gaseous AlH(CH3CH2O)(CH3); ωB97X-D3(BJ); permanent electric dipole moment (μ): 0.28 D
the aqueous cleavage of the Si-C bond of Si(OH)3-CH3 (a cluster model of a low-k organosilicate) by F⁻, 2 further explicit waters, etchant at 1 mol/L, associative path; ωB97M-V/SMD//B3LYP-D4 (remark: this method missed its lab check); contribution of the gas-phase electronic energy to Δ‡G at T = 25 °C: -6.3 kJ mol⁻¹; continuum solvation correction ΔΔG_solv to the free-energy barrier at 25 °C: 100.5 kJ mol⁻¹; ZPE correction to the activation free energy at 25 °C: -0.2 kJ mol⁻¹; thermal enthalpy term in the activation free energy at 25 °C: -1.5 kJ mol⁻¹; −TΔS contribution to ΔG‡ at 25 °C: 52.2 kJ mol⁻¹